Calculated properties

Task: estimate the ωB97X-D3(BJ) result for gaseous NiH⁻ (triplet, anion of: nickel monohydride) (remark: a ground state's spin is unsure).
Answer: zero-point energy E$_{ZP}$ 0.092 eV and vibrational wavenumber in the harmonic approximation 1492 cm⁻¹

Task: estimate the ωB97X-D3(BJ) result for gaseous SiF2(NH2) (name: amidodifluorosilicon).
Answer: zero-point energy E$_{ZP}$ 0.858 eV, lowest harmonic vibrational frequency 118 cm⁻¹ and highest harmonic frequency ω$_{max}$ 3697 cm⁻¹

Q: What does ωB97X-D3(BJ) give for gaseous GaF2Br⁻ (doublet, anion of: bromodifluorogallium)?
A: The zero-point energy E$_{ZP}$ is 0.114 eV.

Task: estimate the ωB97X-D3(BJ) result for gaseous SO(OH)2 (name: sulfurous acid).
Answer: zero-point energy E$_{ZP}$ 0.904 eV, lowest harmonic vibrational frequency 158 cm⁻¹ and highest harmonic frequency ω$_{max}$ 3759 cm⁻¹